Computed values

Task: estimate the DFT-HSE06 result for the Hᵢ–Hᵢ complex in alpha-alumina (charge -1, spin 1/2, about C1 symmetry, nucleus: H with 2 Al at 1.65 Å, part of the defect, 5.11 Å from the atom with the most spin) (remark: this charge is never the stable one).
Answer: isotropic component of the ¹H hyperfine tensor 0.12 MHz, electron–nuclear dipolar coupling A_dip of ¹H (A∥ = A_iso + 2A_dip) 0.57 MHz and atomic spin population (Voronoi partitioning) 0.000 electrons

Task: estimate the r2SCAN on HSE06 geometries result for interstitial H in 4H-SiC (P63mc) (4H polytype, charge 0, spin 1/2, about C3v symmetry, nucleus: H with 3 Si at 1.94 Å and 3 C at 2.09 to 2.10 Å, part of the defect and with the most spin) (remark: this charge is never the stable one).
Answer: isotropic component of the ¹H hyperfine tensor 1058 MHz, electron–nuclear dipolar coupling A_dip of ¹H (A∥ = A_iso + 2A_dip) 0.15 MHz and atomic spin population (Voronoi partitioning) 0.466 electrons